Relaxed structures from a DFT study of the aqueous cleavage of the Si-O bond of Si(NH2)2(OH)-OSiH3 (a cluster model of silicon oxynitride) by H2PO4⁻; 3 further explicit waters

They can include metastable forms and fragments. Learned potentials proposed many of the starting structures.

The reactants' complex (16 H, 2 N, 9 O, 1 P and 2 Si atoms, charge -1, singlet), relaxed in B3LYP-D4 in a continuum of water:
30
pbc="F F F"
N -2.358 0.131 -2.511
Si -1.017 0.56 -1.57
N -1.364 0.219 0.213
O 0.326 -0.205 -1.884
O -0.94 2.194 -1.532
Si -0.019 3.533 -1.27
O 2.335 0.778 -0.635
P 2.408 0.35 0.899
O 3.581 1.029 1.53
O 1.05 0.574 1.546
O 2.71 -1.228 0.882
O -1.282 -2.549 1.151
O 0.035 -1.315 3.178
O 0.893 -2.483 -0.579
H 0.47 -0.618 2.615
H -3.232 0.65 -2.465
H -1.587 -0.774 0.402
H -0.498 0.42 0.774
H 1.543 0.376 -1.158
H -0.854 4.718 -1.572
H 1.168 3.523 -2.158
H 0.421 3.584 0.145
H -2.512 -0.838 -2.781
H 0.767 -1.835 3.543
H -1.845 -3.29 1.419
H -0.847 -2.211 1.977
H -2.132 0.78 0.597
H 2.021 -1.759 0.371
H 0.111 -2.63 -0.002
H 0.649 -1.685 -1.125

The products' complex (16 H, 2 N, 9 O, 1 P and 2 Si atoms, charge -1, singlet), relaxed in B3LYP-D4 in a continuum of water:
30
pbc="F F F"
N -1.638 2.214 0.028
Si -0.393 1.189 0.495
N -1.008 -0.029 1.722
O 0.782 2.005 1.242
O -2.246 -1.903 -0.058
Si -3.496 -1.505 -1.058
O 2.009 -1.174 0.066
P 1.021 -1.051 -1.096
O 0.048 -2.218 -1.176
O 1.684 -0.691 -2.409
O 0.076 0.255 -0.741
O 1.168 -1.639 2.533
O 3.17 1.214 0.512
O 3.137 1.577 -2.254
H 1.795 -1.205 3.13
H -1.816 3.091 0.512
H -1.638 -0.715 1.255
H -1.529 0.406 2.492
H 1.739 1.773 1.01
H -3.281 -0.173 -1.686
H -3.665 -2.51 -2.14
H -4.723 -1.456 -0.228
H -2.448 1.888 -0.494
H 3.252 1.505 -0.426
H 1.55 -1.517 1.616
H -1.335 -2.057 -0.495
H -0.231 -0.595 2.147
H 2.866 0.271 0.408
H 2.587 0.751 -2.356
H 2.563 2.299 -2.552

An intermediate (16 H, 2 N, 9 O, 1 P and 2 Si atoms, charge -1, singlet), relaxed in B3LYP-D4 in a continuum of water:
30
pbc="F F F"
N -1.411 -1.664 0.004
Si -0.788 0.169 0.35
N -0.084 1.953 0.676
O -1.949 0.767 -0.661
O -1.231 0.039 1.927
Si -0.888 -0.491 3.438
O 1.359 1.387 -1.854
P 1.886 0.126 -1.169
O 2.043 -1.054 -2.122
O 0.705 -0.342 -0.136
O 3.109 0.376 -0.297
O -0.929 0.842 -3.156
O 2.531 1.512 2.062
O -0.387 -1.903 -2.821
H -2.414 -1.78 0.176
H -0.926 -2.369 0.566
H 0.714 1.941 1.332
H -0.788 2.603 1.033
H -1.692 0.844 -1.619
H -1.955 -0.015 4.349
H -0.841 -1.975 3.46
H 0.424 0.04 3.884
H 2.351 0.79 2.682
H -1.232 -1.904 -0.984
H -0.847 -0.132 -3.246
H -0.045 1.107 -2.773
H 0.282 2.327 -0.209
H 2.775 1.062 1.204
H 0.561 -1.658 -2.601
H -0.334 -2.595 -3.495

An intermediate (16 H, 2 N, 9 O, 1 P and 2 Si atoms, charge -1, singlet), relaxed in B3LYP-D4 in a continuum of water:
30
pbc="F F F"
N -0.747 -0.797 -1.784
Si -1.111 -0.52 -0.106
N -1.521 -2.462 0.078
O 0.018 -0.792 1.096
O -2.676 -0.231 0.394
Si -3.507 1.159 0.691
O -0.753 1.212 -0.274
P 0.409 2.195 0.124
O -0.091 3.604 0.191
O 1.075 1.644 1.381
O 1.461 2.132 -1.091
O 2.059 -0.363 -1.861
O 3.586 0.737 1.517
O 2.641 -1.691 0.534
H 1.754 1.206 -1.344
H -0.868 0.002 -2.404
H -2.312 -2.759 -0.501
H -1.768 -2.684 1.047
H 0.469 0.045 1.381
H -4.86 0.752 1.144
H -2.875 1.963 1.766
H -3.65 1.991 -0.528
H -1.064 -1.644 -2.251
H 2.68 1.146 1.443
H 1.105 -0.635 -1.911
H 4.117 1.181 0.839
H -0.728 -3.064 -0.165
H 2.394 -0.868 -1.084
H 3.072 -0.896 0.929
H 1.692 -1.562 0.75
